| compound | space group | case | theory | remark | result |
|---|---|---|---|---|---|
| Mg₂PbF₆ | #162 | - | GGA-PBEsol | doubtful | harmonic average of the effective mass of holes over crystal directions 1.204 m_0 |
| CsNa₂Bi | #166 | - | rMGGAC | - | harmonic average of the effective mass of holes over crystal directions 0.316 m_0 |
| Ca₂AuO₂I | #166 | - | LAK | - | harmonic average of the effective mass of holes over crystal directions 0.606 m_0 |
| In₂Sc₃BN₆ | #6 | - | HSE | doubtful | harmonic average of the effective mass of holes over crystal directions 0.721 m_0 |
| ordered Ga₀.₆₂₅Al₀.₃₇₅As | #160 | -1% strain applied along the [112̄0] axis | r²SCAN | - | harmonic average of the effective mass of holes over crystal directions 0.189 m_0; strain energy 0.925 meV/atom; uniaxial stress σ (positive in tension) -1.246 GPa |
| Sc₂O₂Se | #71 | - | LAK | - | harmonic average of the effective mass of holes over crystal directions 1.154 m_0 |
| PbGeSi₄N₈ | #82 | strained +3% in shear between [100] and [001] | r²SCAN | doubtful | harmonic average of the effective mass of holes over crystal directions 1.434 m_0 |
| C₁₆H₄Cl₄N₄ | #2 | under biaxial strain of +0.5% in the (010) plane | HSE06+D3(BJ) | doubtful | harmonic average of the effective mass of holes over crystal directions 1.261 m_0 |